* orthorhombic TiW3 in Ama2: r2SCAN density 15.39 g/cc, mean nearest-neighbour distance 2.595 angstrom, unit-cell edge length a 5.091 angstrom, length of lattice vector b 7.137 angstrom, lattice constant c 7.119 angstrom, average distance from the Ti site to its 14 nearest neighbors 2.939 angstrom